First-principles data

Q: What does r²SCAN-D4//ωB97X-D3(BJ) give for the gas-phase dissociative ionization e⁻ + Ru(allyl)Cl(CO)3 → RuCl(CO)3⁺ + allyl + 2 e⁻ (remark: not checked against measurements)?
A: The 0 K thermochemical limit for the reaction is 10.41 eV.

Q: What does transition-state theory on r²SCAN+rVV10 give for the reaction [C4H10N]* + Hf(NMe2)4 → NMe2* + [C4H10N]Hf(NMe2)3 (Hf(NMe2)4 = tetrakis(dimethylamido)hafnium) at a full inhibitor layer of butylamine (bound by BuNH2 → C4H10N* + ½ H2; 6.1 per nm²) on pristine Cu(111) (1.48 nm² surface unit cell, gas-phase pressure of 10 Pa) (remark: not checked against measurements; a surface atom is drawn up, over an unknown barrier; an inhibitor lifts off the surface, over an unknown barrier; from a constrained structure, not a true saddle; includes a rearrangement of the surface; the final products' energy is unknown; the top may be a constrained point on the way into the layer; with estimated vibrations)?
A: The log10 of the site-normalised net rate (s⁻¹) at 150 °C, parallel reactions not considered is -41.3, the log10 of the site-normalised net rate (s⁻¹) at 250 °C, parallel reactions not considered is -34.4 and the log10 of the site-normalised net rate (s⁻¹) at 350 °C, parallel reactions not considered is -29.7.

Task: estimate the LC-ωPBE-D3(BJ)/SMD//B3LYP-D4 result for the aqueous cleavage of the Si-N bond of SiF3-NHSiH3 (a cluster model of silicon nitride) by NH2OH (by its O) (associative pathway, 3 additional explicit waters, etchant concentration 1 mol/L) (remark: this method missed its lab check; in ωB97M-V/SMD it lies below a neighboring minimum, so is no barrier from that side).
Answer: G_rel (TS5, H transfer, 25 °C, zero at separated reactants) -25.1 kJ/mol

Task: estimate the B2GP-PLYP-D3(BJ)//ωB97X-D3(BJ) result for the gas-phase dissociative ionization e⁻ + GaCl2(NEt2) → GaCl(NEt2) + Cl⁺ + 2 e⁻ (remark: not checked against measurements).
Answer: 0 K thermochemical limit for the reaction 17.22 eV

Task: estimate the r2SCAN meta-GGA result for an O atom (bonded to 3 In; to 4 In without the defect; 3.60 Å from the defect) at interstitial H (charge -1; as H on metal; nearest metals In at 1.8 Å, In at 2.2 Å, In at 2.8 Å, In at 3.4 Å and In at 3.5 Å) in amorphous In₂O₃ (remark: not checked against measurements; a learned potential made the glass; usually not the lowest form at this charge; without the cell's charged background, about 0.2 eV higher per unit of positive charge; with the core hole its sign may differ).
Answer: initial-state O 1s core-level binding energy shift relative to the O average in the defect-free film 0.04 eV and initial-state ΔBE(O 1s) vs. the same atom without the defect 0.17 eV

Q: What does r²SCAN+rVV10 give for polar orthorhombic (Pca21) ZrO2 with Er on 6.25% of the cation sites and compensating vacancies on 1.56% of the O sites ((001) film at 0% biaxial strain, one quasi-random Zr30Er2O63 cell, single domain, axis 1 the long one and 3 along the polarization as counted from fluorite) (remark: not checked against measurements)?
A: The effective piezoelectric coefficient d33,f of a clamped film along the film normal is -4.04 pm/V.

Q: What does transition-state theory on rev-vdW-DF2//r²SCAN+rVV10 give for Mo(CO)6 adsorbed on a full inhibitor layer of aniline (bound by aniline → C6H6N* + ½ H2; 2.6 per nm²), less one molecule per cell, on pristine Mo(110) (1.54 nm² surface unit cell, gas-phase pressure of 10 Pa) (remark: not checked against measurements; with estimated vibrations)?
A: The lg θ_eq for molecular adsorption at 250 °C, with no reactions considered is -10.8.

Task: estimate the scalar-relativistic CCSD(T) result for the Al–Xe pair (neutral atoms, isolated) (lowest state found, head-on (180° c.m. scattering), c.m. energies) (remark: not checked against measurements).
Answer: minimum internuclear distance at a collision energy of 1 eV 2.509 Å, minimum internuclear distance at a collision energy of 3 eV 2.155 Å, minimum internuclear distance at a collision energy of 10 eV 1.782 Å, minimum internuclear distance at a collision energy of 30 eV 1.452 Å, minimum internuclear distance at a collision energy of 100 eV 1.084 Å and minimum internuclear distance at a collision energy of 300 eV 0.804 Å

Task: estimate the r2SCAN meta-GGA result for a Ga atom (bonded to 4 O; 3.12 Å from the defect) at an O vacancy holding one H (charge +1; as H on metal; the missing O was bonded to 3 Ga; nearest metals Ga at 1.7 Å, Ga at 2.0 Å, Ga at 2.0 Å, Ga at 2.9 Å and Ga at 3.1 Å) in amorphous Ga₂O₃ (remark: such values missed their lab check; a learned potential made the glass).
Answer: C_Q (e²qQ/h) of ⁷¹Ga 22.0 MHz and η_Q 0.49

Task: estimate the HSE06 hybrid DFT result for SrRh₂Ge₂ (I4/mmm, #139) (crystal structure from r2SCAN).
Answer: Sharvin conductance per unit area through the (001) plane 0.405 ×10¹⁵ S/m², Sharvin conductance per unit area through the (100) plane 0.295 ×10¹⁵ S/m², Sharvin conductance per unit area through the (110) plane 0.293 ×10¹⁵ S/m², Sharvin conductance per unit area through the (101) plane 0.325 ×10¹⁵ S/m² and Sharvin conductance per unit area through the (111) plane 0.304 ×10¹⁵ S/m²

Task: estimate the DFT (PBEsol) result for Ag at the coincidence interface of Mo(110) with Ti-terminated TiN(111) (one solute atom per 0.98 nm², matched at 14:13 surface cells, rotated by 0.8°, TiN strained by 0.2% and -2.7%) (remark: not checked against measurements; an idealized interface, with no sites tried inside the TiN).
Answer: segregation energy at the preferred site with respect to the substitutional position in bulk Mo (negative = exothermic) -0.68 eV

Q: What does r²SCAN+rVV10 give for bis(ethylbenzene)molybdenum adsorbed on a full inhibitor layer of trimethoxy(propyl)silane (bound by Si(nPr)(OMe)3 → SiC5H13O2* + CH3O*; 1.7 per nm²) on bare TiN(100) surface (in-plane cell area 1.78 nm²) (remark: not checked against measurements)?
A: The adsorption energy for molecular (undissociated) adsorption, negative if favorable is -0.63 eV.